Computed values

| Formula | Symmetry | Functional | net magnetization [μB per atom] |
|---|---|---|---|
| ikunolite (Bi₄S₃) | - | r2SCAN+rVV10 | 0.00 |
| monoclinic NaCaTiTaO₆ | P2₁, monoclinic | r²SCAN | 0.00 |
| hexagonal MnPtAl | P6̄2m, hexagonal | r²SCAN | 1.32 |
| triclinic lithium diselenide | P1̄, triclinic | r²SCAN | 0.00 |